First-principles data

Task: estimate the r2SCAN+rVV10 with HSE06 band edges result for P4₂/mnm GeO₂(100) on top of Fm3̄m ScN(100).
Answer: valence-band edge of the film above that of the substrate -2.90 eV and conduction-band edge of the film above that of the substrate -0.07 eV